According to r2SCAN, Ti2BN [Cmcm] (-1.5% uniaxial strain along [010]) has a unit-cell edge length a of 3.158 Å, a b lattice parameter of 16.87 Å, a c of 3.019 Å, a crystal density of 4.978 g/cc, a ⟨d_NN⟩ of 1.946 Å and a minimum first-shell distance around Ti of 1.984 Å. At the PBEsol level, W3VCrN5 [R3m] (at 4.5 GPa) (remark: not the ground state) shows a theoretical band-gap energy of 0.00 eV. At the LDA level, C1 N6 O1 [Pnma, No. 62] (+2.25% biaxial strain in the (001) plane) (remark: doubtful) shows a directionally averaged hole effective mass (harmonic mean) of 3.229 m_0. At the r2SCAN level, Ca1 La3 Se4 [Cmmm, No. 65] shows an E_form of -2.24 eV/atom. At the LDA level, C1 Si1 [P3m1, No. 156] shows a directionally averaged hole effective mass (harmonic mean) of 0.584 m_0 and a median of the energy distribution of optical transitions of 7.312 eV. In the lab, C1 Si1 (α, hexagonal, P63mc) shows a hole mass of 1 m_e. According to PET-OMat-S (machine-learned potential), Ba1 Cr1 Ni1 O5 Y1 [P4mm, No. 99] has a V/N of 13.1 Å³/atom. According to LMBJ, PbGe2Cl6 [C2/m] (-2% uniaxial strain along [100]) has a directionally averaged hole effective mass (harmonic mean) of 3.342 m_0. At the GFN1-xTB (tight binding) level, Al6 As1 N1 P4 [P3m1, No. 156] (at 6 GPa) shows a V/N of 18.6 Å³/atom. According to PBEsol, Co5 Mg1 Zr4 [P4/mmm, No. 123] has a V/N of 15.2 Å³/atom. At the MACE-MPA-0 (machine-learned potential) level, Ba1 Ge1 Li2 S1 Se2 Te1 [Cm, No. 8] shows a V/N of 27.2 Å³/atom. According to r2SCAN, Fe1 Nb1 O3 [R-3, No. 148] has an E_form of -2.18 eV/atom. At the r2SCAN level, S4 Ta1 V1 [P2/c, No. 13] shows an E_form of -1.02 eV/atom. At the AM05+SOC level, Mo3 Se8 W1 [P-6m2, No. 187] shows a theoretical band-gap energy of 0.89 eV. At the MACE-MPA-0 (machine-learned potential) level, Hf6 N1 O1 [R-3, No. 148] shows a V/N of 17.3 Å³/atom. According to PBEsol, Cd2 Hf1 N4 Zr1 [Imma, No. 74] (Imma order with 46% unlike pairs) has an E_form of -0.81 eV/atom. According to rev-vdW-DF2, LiBiS [P21/m] has a lowest ω_opt(Γ) (< 0 if imaginary) of 15.57 1/cm. At the PBEsol level, Pt2 Sn1 Sr5 [I4/mcm, No. 140] (remark: without LO-TO splitting) shows a highest Γ-point phonon frequency of 146 1/cm. At the MS0 level, Ga2 Ir1 O6 [Pnnm, No. 58] (+2% uniaxial strain along [100]) shows a theoretical band-gap energy of 0.00 eV. At the rVV10 level, Se5 Ta1 [Cmcm, No. 63] (+1% biaxial strain in the (100) plane, other dimensions held) shows a DOS within ~0.4 eV of E_F of 0.401 states/eV per atom, a strain-induced change in total energy of 1.084 meV/atom and an avg. in-plane stress (+ = tension) of 0.656 GPa. According to SCAN+rVV10, Ag4 Ba3 Ca1 F4 Se2 Te2 [I4mm, No. 107] (+2.4% biaxial strain in the (001) plane, other dimensions held) has a strain-induced change in total energy of 8.686 meV/atom and an avg. in-plane stress (+ = tension) of 2.678 GPa. At the RS-DDH+SOC level, Li4 O1 Pb2 S5 [Cm, No. 8] (on the lattice of Li4Ge2S5O) shows a theoretical band-gap energy of 1.41 eV. According to r2SCAN, Cd1 Cs1 H3 [Pm-3m, No. 221] has a DOS within ~0.2 eV of E_F of 0.061 states/eV per atom. According to rSCAN, As1 Au2 Cs4 P1 [Amm2, No. 38] has an electron effective mass of 0.43 m_0. According to r2SCAN+D3(BJ), W2MoS6 [P-6m2] has a V/N of 18.5 Å³/atom. According to rVV10, C₆H₉N₃S₂ [P2₁, No. 4] (+3% biaxial strain in the (001) plane) (remark: doubtful) has a directionally averaged hole effective mass (harmonic mean) of 6.707 m_0. According to PBEsol, BaSrTi2Sn4O12 [I4mm] has a theoretical minimum direct energy gap of 1.512 eV. At the PBEsol level, As1 C2 Cd1 Ti4 [P-6m2, No. 187] shows a V/N of 13.8 Å³/atom. At the rev-vdW-DF2 level, AlS [Cmcm] (on the lattice of GaS) (remark: doubtful) shows an electron effective mass of 0.50 m_0. According to LDA, Ni1 Pd2 Si4 [C2/m, No. 12] (+1.6% uniaxial strain along [100], other dimensions held) has a DOS within ~0.2 eV of E_F of 0.345 states/eV per atom. According to PET-OMat-S (machine-learned potential), B1 Ir6 Ti2 [Fm-3m, No. 225] has a longitudinal sound velocity v_l (polycrystalline) of 5.286 km s⁻¹, an aggregate shear-wave velocity V_S of 2.925 km s⁻¹ and a θ_D from elastic constants of 402.9 K. At the r2SCAN+SOC level, Co1 Cr3 [Pm-3n, No. 223] shows a DOS within ~0.2 eV of E_F of 0.873 states/eV per atom, a highest spin moment of any atom of 1.429 μB and a magnitude of the largest atomic orbital magnetic moment of 0.059 μB. According to HSE06@PBE, a two-dimensional crystal of S2 Sn1 (+3% biaxial strain in its plane) has an ionisation energy of 7.55 eV.